First-principles data

We ran DFT-r2SCAN on tetragonal TiNi4Pt3 (I4/mmm) and found that its nearest-neighbour Ni–Pt distance is 2.59 Å and its nearest-neighbour Ti–Ni distance is 2.59 Å.